Crystal & Space group & Theory & Remark & Formation energy [eV per atom] & experiment \\
\hline
C$_{26}$H$_{10}$N$_4$O$_4$ & P$\bar{1}$, No. 2 & rVV10 & - & -0.03 & - \\
Ag$_2$FeCuP$_2$O$_8$ & P$\bar{4}$, No. 81 & r2SCAN+rVV10 & doubtful: it includes the strain energy of another functional's geometry & -1.60 & - \\
Ni3Sn4 & C2/m & DFT (r2SCAN) & - & -0.18 & formation enthalpy = -168 kJ/mol (298 K) \\
MoCu$_3$ & Fm$\bar{3}$m, No. 225 & DFT (r2SCAN) & - & 0.37 & - \\
CrRuIr2 & P4/mmm & SCAN & doubtful & -0.28 & - \\
Ti$_6$Cd$_2$P & P$\bar{6}$2m, No. 189 & WC & doubtful: it includes the strain energy of another functional's geometry & -0.32 & - \\
C$_{24}$H$_{15}$F$_6$O$_8$SbS$_8$ & P$\bar{1}$, No. 2 & rVV10 & - & -0.49 & - \\
CrPt$_4$Zn & P4/mmm, No. 123 & SOGGA11 & not the ground state & -0.33 & - \\